DFT results

Formula  Symmetry  Case  experiment  Method  Remark  ΔEf [eV/atom]
La2 Mg2 N1 Sb2  I4/mmm  -  -  r²SCAN+D3(BJ)-ATM  -  -1.19
Ba1 Pt1 S6 Te1  P-31c  -  -  DFT-PBEsol  -  -0.47
Al5 B2 N5 P2  R3m  -  -  SevenNet-l3i5 (machine-learned potential)  doubtful: it includes the strain energy of another functional's geometry  -0.40
Ag2 Hg1 Se3 Sn1 Te1  Cm  -  -  DFT-PBEsol  -  -0.17
Co3 Pt5  P4/mmm  -  -  MACE-MPA-0 (machine-learned potential)  -  -0.10
As4 Sc5 Te1  Immm  -  -  rSCAN  doubtful: it includes the strain energy of another functional's geometry  -1.56
Rb4ZnCdSiSn  Cm  -  -  DFT-PBEsol  -  -0.08
C12H24N2Te2  P-1  -  -  PBEsol+D3(BJ)  doubtful: it includes the strain energy of another functional's geometry  -0.10
As1 Sb1 Si1 Zn1  I2_12_12_1  -  -  MACE-MPA-0 (machine-learned potential)  -  -0.06
As1 Pd5 Pt1  P4/mmm  -  -  MACE-MPA-0 (machine-learned potential)  -  -0.21
LaCoGa5  P4/mmm  -  -  DFT-r2SCAN  -  -0.41
Ge3 Ru6 Si1 W2  I4mm  -  -  DFT (LDA)  doubtful: it includes the strain energy of another functional's geometry  -0.21
C8 Hf4 Mo1 Si3  P3m1  -  -  DFT-PBEsol  -  0.03
Ga2 S1 Se1 Te1  Cm  -  -  DFT-PBEsol  -  -0.47
Nb2SiC  P63/mmc  -  -  AM05  doubtful: it includes the strain energy of another functional's geometry  -0.65
Al1 Hf1 N1  P4/nmm  -  -  DFT-PBEsol  -  -1.08
S3 Se1 Zn4  P-4m2  -  -  DFT-PBEsol  -  -0.77
Cs2 Te5  C2/m  -  -  DFT (LDA)  -  -0.57
C8H6ClN  P-1  -  -  r²SCAN+D3(BJ)  -  -0.05
Bi1 Nb2 Sb1 Ti2  I4mm  -  -  r²SCAN-L  -  -0.11
C2 Hf1 Si1  Pmc2_1  -  -  DFT-PBEsol  -  -0.16
S1 Sn2 Te1  Amm2  -  -  SCAN+rVV10  -  -0.28
manganese distannide  I4/mcm  -  formation enthalpy = -27.4 kJ/mol (tetragonal, 298 K)  DFT-PBEsol  -  -0.05
Al1 Ga2 Hf1 Zn3  C2/m  C2/m atomic arrangement with 33% mixed pairs  -  DFT-HSE06  doubtful: it includes the strain energy of another functional's geometry  -0.19